First-principles data

formula & space group & method & screening parameter [Å⁻¹] \\
\hline
tetragonal Cs$_4$ICl$_3$ & P4/mmm & a fit to the RPA's screening (on r²SCAN's bands) & 1.24 \\
cubic BeCl$_2$ & I$\bar{4}$3m & a fit to the RPA's screening (on r²SCAN's bands) & 1.23 \\